Simulation summary

When a defect pair of a N substitutional on O and the Y vacancy in cubic Y2O3 (charge -3, spin 1/2, on the Y site with 6 O at a mean 2.28 Å, about C1 symmetry, nucleus: O with 4 Y at 2.23 to 2.43 Å, 2.87 Å from the atom with the most spin) is calculated with DD-PBE0 on HSE06 geometries, the isotropic ¹⁷O hyperfine coupling a is -4.15 MHz, the axial ¹⁷O hyperfine coupling b (A∥ = a + 2b) is -2.73 MHz, the quadrupole coupling eQVzz/h of ¹⁷O is 0.68 MHz and the net spin on the atom (in its Voronoi cell) is 0.016 electrons.
When a defect pair of a Li substitutional on Ga and a S substitutional on O in beta-Ga2O3 (charge -1, spin 1/2, on the Ga site with 4 O at a mean 1.84 Å and the O site with 3 Ga at a mean 1.91 Å, about Cs symmetry, nucleus: O with 3 Ga at 1.83 to 1.95 Å, 2.96 Å from the atom with the most spin, mean of 2 alike) is calculated with PBEsol on HSE06 geometries (remark: this charge is never the stable one), the isotropic ¹⁷O hyperfine coupling a is -7.01 MHz, the axial ¹⁷O hyperfine coupling b (A∥ = a + 2b) is -4.88 MHz, the quadrupole coupling eQVzz/h of ¹⁷O is 5.44 MHz and the net spin on the atom (in its Voronoi cell) is 0.030 electrons.